Calculations on Rh2NiAl (P4/mmm) with r²SCAN yield a mean Bader charge (Rh) of -1.14 e, a mean Bader charge (Ni) of 0.22 e and a mean Bader charge (Al) of 2.07 e. With r²SCAN, we obtain for Ru$_5$Mg$_3$P$_4$ (Pm, No. 6) an absorption of a small sphere in water (400 to 700 nm) of 12 μm²/μm³ and an absorption of a small sphere in water (700 to 1350 nm) of 4.9 μm²/μm³.